DFT results

r²SCAN gives trigonal InCu₂LaO₄ in P-3m1, no. 164 a total (electronic + ionic) dielectric constant of 10.9.
r2SCAN and r2SCAN+rVV10 gives rhombohedral BiSb₃Te₆ in R3m, no. 160 a total (electronic + ionic) dielectric constant of 131.0.